DFT results

We ran HSE06+D3 on ZnC$_3$H$_9$P$_2$O$_6$N·H$_2$O [P$\bar{1}$] and found that its E$_f$ is -0.99 eV per atom.
When AlCr$_{12}$Rh$_7$O$_{48}$ [R3] is calculated with r2SCAN+U, the E$_f$ is -1.52 eV per atom.
In experiments on PbMoO4 (wulfenite, I41/a), the formation enthalpy is -1051.9 kJ/mol (298.15 K). We ran r2SCAN on PbMoO$_4$ [P2$_1$/c] and found that its E$_f$ is -1.92 eV per atom.
When MgAl$_4$Te$_7$ [P2$_1$] is calculated with HSEsol, the E$_f$ is -0.58 eV per atom.